Calculated properties

| Compound | System | Theory | Remark | Oxygen K-edge photoabsorption cross section at peak 1 of 3 [Mb] | O K-edge XAS peak cross-section (peak 2 of 3) [Mb] | Peak absorption cross section σ<sub>peak</sub> at the oxygen K edge (3rd peak out of 3) [Mb] |
|---|---|---|---|---|---|---|
| amorphous InGaZnO4 | O atom (neighbours Zn at 2.09 Å (which has 3 O), In at 2.10 Å (6 O), In at 2.25 Å (5 O), In at 2.33 Å (6 O); 2.57 Å from the defect) at an O vacancy (charge 0; the missing O was bonded to 1 In, 1 Ga and 2 Zn; nearest metals Zn at 1.5 Å, Ga at 2.0 Å, Zn at 2.3 Å, In at 2.9 Å and Ga at 3.3 Å), 1 eV broadening, energy scale calibrated to ZnO's measured peak | r2SCAN with a full core hole | not checked against measurements; a learned potential made the glass | 1.00 | 0.94 | 0.59 |